Crystal  Symmetry  Method  Formation enthalpy [eV per atom]
Y3InO6  R-3  HSE06  -3.19
brownmillerite-type In2Sr2O5  -  r²SCAN+rVV10  -2.41
Mn2YGeC  Cmcm  r2SCAN  -0.45
Zr3Tc3SiP2  P-62m  r2SCAN  -1.15
Ir2Nb  I41/amd  r2SCAN  -0.64
Nb5Ta2  I4/mmm  r²SCAN+rVV10  0.00
Sn2ZnHgSb4  I-4  r²SCAN+rVV10  -0.02
hcp Fe  P63/mmc  r2SCAN  0.17